gold indium antimonide Au3In4Sb2 in Immm, (010) face, film 7.0 angstroms in thickness
functional: r2SCAN meta-GGA
remark: doubtful: the cell's symmetry or starting geometry may have kept it from a lower structure
distance between the film's outermost nuclei: 5.212 Å

CdHgZn6Te3Se5 in Cm
functional: DFT (PBEsol)
calculated band gap: 0.20 eV

scandium copper germanide Sc2CuGe2 in C2/m, (010) face, film 4.0 angstroms in thickness
functional: HSE06 hybrid DFT
remark: doubtful: it includes the strain energy of another functional's geometry
surface energy: 1.55 J/m2

In3AlP3As in Cm, neutral As vacancy (site 2 of 2), 32-atom cell, from the pure elements
functional: DFT (PBEsol)
remark: doubtful: it relaxed to a cell whose proportions differ from the given one's by over 8%
formation energy: 2.92 eV

L12 Ni3Ge in Pm-3m, Sn_Ge, on 1 of 8 sublattice sites
functional: r2SCAN meta-GGA
substitution energy: 0.66 eV

LaYCo2 intermetallic in C2, Ir_Co (site 1 of 2), on 1 of 14 sublattice sites
functional: vdW-DF-cx
density of states within about 0.4 eV of the Fermi level: 1.227 states/eV per atom

TiWCo3Al3 in P-4m2, neutral W-on-Co antisite (next to 4 Al, 4 Co and 4 W), 32-atom cell
functional: r2SCAN+rVV10
density of states within about 0.4 eV of the Fermi level: 0.573 states/eV per atom
spin polarisation near the Fermi level: -26.38 %
net spin moment of the cell: 21.16 μB
largest spin moment on one atom: 1.821 μB

As4SO3 in P1
functional: HSE06+D3(BJ)
highest zone-centre vibration of the computed cell: 652.0 cm⁻¹

gallium aluminum nitride Ga2Al3N5 in Imm2, Si_Ga, on 1 of 10 sublattice sites
functional: r2SCAN meta-GGA
lattice constant a: 3.120 Å
lattice constant b: 15.60 Å
lattice constant c: 4.403 Å
mean distance from the doped site to its 4 nearest neighbours: 1.782 Å
change in volume per atom: -0.778 %

In3GaTe2Se2 in P3m1, V_Ga^0 (site 1 of 2), supercell size: 48 atoms
functional: HSE06+D3(BJ)
calculated widest gap near the Fermi level: 0.273 eV
calculated gap between filled and empty levels: 0.000 eV
net spin moment of the cell: 0.997 μB
largest spin moment on one atom: 0.116 μB

BaSr2Ca3 in P4/mmm, neutral Ba vacancy, 24-atom cell
functional: r2SCAN-L
density of states within about 0.4 eV of the Fermi level: 1.506 states/eV per atom

Ta3V intermetallic in Fm-3m, (110) face, film 6.8 angstroms in thickness
functional: r2SCAN meta-GGA
surface energy: 2.51 J/m2

indium gallium aluminum arsenide InGaAlAs3 in P3m1
functional: M06-2X
calculated widest gap near the Fermi level: 3.602 eV
calculated gap between filled and empty levels: 3.602 eV

Mg3PdCu intermetallic in Cmcm, (100) face, film 8.9 angstroms in thickness
functional: HSE06 hybrid DFT
remark: doubtful: it includes the strain energy of another functional's geometry
surface energy: 1.00 J/m2

MgRuO4, (001) film, about 8 Å thick ({101} on the underlying tetragonal axes), with Se for the outermost O
functional: DFT (PBEsol)
remark: doubtful: the cells may be in different spin or electronic states, so their differences needn't come from the stated change
magnetic moment: 0.18 μB/atom

ZrPtGe in P63mc, (11-20) surface, 8.6 Å film
functional: r2SCAN meta-GGA
work function: 4.49 eV

MgSc3In2 in P4/mmm
functional: HSE06 hybrid DFT
density of states within about 0.2 eV of the Fermi level: 0.481 states/eV per atom

titanium nitride Ti4N3 in I4/mmm
functional: DFT (PBEsol)
formation energy: -1.73 eV/atom

NbW4 intermetallic in C2/m, (110) face, film 8.5 angstroms in thickness
functional: optB88-vdW
work function: 4.65 eV

(110) orthorhombic barium vanadium trisulfide surface, film 11.5 angstroms in thickness
functional: r2SCAN meta-GGA
remark: doubtful: this method may have relaxed the cell to another structure than the given one
largest spin moment on one atom: 0.980 μB

(101) Li6S2Se surface in I4/mmm, film 15.8 angstroms in thickness
functional: r2SCAN meta-GGA
remark: doubtful: it includes the strain energy of another functional's geometry
surface energy: 0.51 J/m2

scandium vanadium oxide Sc2V3O8 in C2/m, (100) face, film 5.0 angstroms in thickness
functional: r2SCAN meta-GGA
magnetic moment: 0.38 μB/atom

ZrTa2Nb3 in P4/mmm, (110) surface, 7.0 Å film
functional: DFT (PBEsol)
density of states within about 0.2 eV of the Fermi level: 1.428 states/eV per atom

magnesium manganese oxide MgMn2O8 in P-3m1
functional: DFT-LDA
electron effective mass: 2.96 m_e